Calculated properties

At the DFT (PBEsol) level, VMnNi6 (Pmm2) (+3% shear strain between [010] and [100]) shows a DOS near EF (about ±0.2 eV) of 0.857 states/eV per atom, a spin polarization near the Fermi level of 6.73 %, a maximum local spin moment of 2.861 Bohr magnetons, a strain energy of 2.137 meV per atom and a shearing stress (τ) of 2.111 GPa.
At the DFT (PBEsol) level, Nb2RuFe (P4/mmm) shows an E_form of -0.15 eV per atom.